- substitutional iron (Fe_In) near the interface in an amorphous HfO₂-on-In₃GaZn₂O₈ stack, both layers amorphous, 0.7 Å into the amorphous In3GaZn2O8 from interface 2, at a site bonded to 6 O: DFT-HSE06 (remark: one site in one model; includes a wider rearrangement of the stack; includes rebonding) vertical defect level above the valence band edge of amorphous In₃GaZn₂O₈, charge state +1 to 0 2.43 eV, energy gained by relaxing the defect in charge state 0 from the geometry of charge state +1 1.30 eV, mass-weighted distortion ΔQ (+1/0) 13.1 amu^½ Å